DFT results

Task: estimate the r2SCAN result for B at the fcc Cu Σ9 (221)[1-10] symmetric tilt GB (most open Cu substitutional site, solute coverage 1/0.77 nm⁻²) (remark: this method missed its lab check).
Answer: ΔE_seg from a bulk Cu interstitial site (negative = attractive) -0.55 eV